Compound  Symmetry  Functional  Result  expt.
B2 C1 Lu1  Pbam  r2SCAN meta-GGA  electron occupation of the 5d subshell per lutetium atom 2.0; Lu 5d-band center vs. EF (occupied states) -4.58 eV; electron occupation of the 4f subshell per lutetium atom 14; Lu 4f-band center vs. EF (occupied states) -4.72 eV; electron occupation of the 2p subshell per boron atom 2.4; B 2p-band center vs. EF (occupied states) -5.39 eV  -
NaMnF3  Pnma  r2SCAN+U  AFM ordering temperature (TN) 62 K; T_MFA 87 K; θCW -87 K; energy span of the magnon dispersion 9.0 meV; maximum spin-wave velocity 3.3 km s⁻¹  Néel temperature 66.7 K (orthorhombic perovskite, canted antiferromagnet), Curie-Weiss temperature -117 K (distorted perovskite, from high-temperature susceptibility)